Simulation summary

When Sc2Ni5AlB2 [P4/mbm] is calculated with r²SCAN, the states at the Fermi level per eV per atom of its element (Sc 3d) is 0.61, the states at the Fermi level per eV per atom of its element (Ni 3d) is 0.65, the states at the Fermi level per eV per atom of its element (Al 3p) is 0.25 and the states at the Fermi level per eV per atom of its element (B 2p) is 0.40. We ran r2SCAN+rVV10 on Tl3FrBr8 [P-3m1] and found that its nearest neighbours (Tl–Br) is 2.57 Å and its nearest neighbours (Fr–Br) is 3.72 Å. When PdBaP [P2_13] is calculated with r²SCAN, the interband ε2 (3 eV) is 10 and the interband ε2 (5 eV) is 5.6. We ran r²SCAN on Sn4Cu3O12 [Im-3] and found that its states at Fermi level with spin-orbit coupling is 0.60 per eV per atom. When FeTaNbO6 [P42nm] is calculated with r2SCAN+U, the density is 6.75 g/cm³. When MnNi2Ge3 [Cmmm] is calculated with r²SCAN, the volume is 15 Å³/atom. We ran r²SCAN on Au2Cu2Ni [C2/m] (remark: metallic, and in good metals electrons carry most of the heat) and found that its bulk over shear modulus is 4.48, its longitudinal sound speed is 3.96 km/s, its transverse sound speed is 1.64 km/s, its mean sound speed is 1.86 km/s, its Debye temperature is 231 K and its minimum lattice thermal conductivity is 0.70 W/(m K). We ran r2SCAN+rVV10 on H2BOF3 [P2_1/c] and found that its volume is 9 Å³/atom. We ran r²SCAN on Zn2Au10Sr [Fmmm] and found that its colour CIELAB (L*) is 88, its colour CIELAB (a*) is -2, its colour CIELAB (b*) is 12 and its colour CIELAB (C*) is 12. When MoTl2Br6 [I4/m] is calculated with r2SCAN+U+rVV10, the shear modulus is 7.2 GPa, the Young's modulus is 19.4 GPa, the Poisson ratio is 0.35, the density is 6.00 g/cm³, the hydrostatic bulk modulus is 22.1 GPa and the universal anisotropy index is 1.8. We ran r²SCAN on NbIrSi [Pnma] and found that its mean Bader basin volume (Nb) is 13.4 Å³, its mean Bader basin volume (Ir) is 20.0 Å³ and its mean Bader basin volume (Si) is 11.0 Å³. We ran r2SCAN+U on VAcSrO4 [I4mm] and found that its net moment is 0.0 μB/atom. When Fe3PdAs8 [P2/m] is calculated with r²SCAN, the net moment is 0.0 μB/atom. When Zr2O [Pnnm] is calculated with r²SCAN, the reflectance (450 nm) is 43 %, the reflectance (550 nm) is 45 %, the reflectance (633 nm) is 46 % and the reflectance (650 nm) is 47 %. We ran r²SCAN on Ba3V2O18P4 [P-1] and found that its energy of formation is -2.8 eV/atom. When Y6Si2SbSe3 [C2/m] is calculated with r2SCAN+rVV10, the permittivity at 633 nm (ε1) is 5.5 and the permittivity at 633 nm (ε2) is 10.